Computed values

An O atom (bonded to 2 In and 2 Zn; 3.43 Å from the defect) at interstitial H (charge +1; as a hydroxyl; nearest metals Ga at 2.4 Å, In at 2.6 Å, Ga at 2.8 Å, Ga at 2.9 Å and Zn at 3.0 Å) in amorphous form of InGaZnO4 was studied in r²SCAN (remark: not checked against measurements; a learned potential made the glass; includes a lasting rearrangement of the glass; without the cell's charged background, about 0.2 eV higher per unit of positive charge; with the core hole its sign may differ), where its O 1s binding energy shift in the initial-state approximation, relative to the O mean in the pristine film equals 0.42 eV and its defect-induced initial-state shift in the O 1s binding energy of the same atom equals 0.21 eV.